Formula & Case & Theory & Remark & Chain tilt angle from the surface normal [degrees] \\
\hline
bare (10$\bar{1}$0)-oriented AlN surface & ordered monolayer of the alcohol C18H38O (R-OH → RO* + H*, R = octadecyl, H* on a surface anion), surface density 3.24 molecules per nm², 1 in each cell & rev-vdW-DF2 & this kind of calculation missed its lab check; such tilts were far too large & 54 \\
clean iridium (111) surface & ordered monolayer of the phosphonic acid C11H23O3P (R-PO(OH)2 → RPO3H* + ½ H2, R = undec-10-enyl), surface density 3.93 molecules per nm², 1 in each cell & rev-vdW-DF2 & this kind of calculation missed its lab check; such tilts were far too large & 48 \\
clean silver (111) surface & ordered monolayer of the phosphonic acid C12H27O3P (R-PO(OH)2 → RPO3* + H2, R = dodecyl), surface density 4.63 molecules per nm², 1 in each cell & rev-vdW-DF2 & this kind of calculation missed its lab check; such tilts were far too large & 38 \\
clean copper (110) surface & ordered monolayer of the carboxylic acid C11H5F17O2 (R-COOH → RCOO* + ½ H2, R = 1H,1H,2H,2H-perfluorodecyl), surface density 2.79 molecules per nm², 1 in each cell & rev-vdW-DF2 & this kind of calculation missed its lab check; such tilts were far too large & 49 \\
uncovered (10$\bar{1}$0) surface of hexagonal wurtzite-type ZnO & ordered monolayer of the alcohol C10H5F17O (R-OH → RO* + H*, R = 1H,1H,2H,2H-perfluorodecyl, H* on a surface anion), surface density 2.98 molecules per nm², 1 in each cell & rev-vdW-DF2 & this kind of calculation missed its lab check; such tilts were far too large; protons moved, so the layer isn't quite the equation's product & 43 \\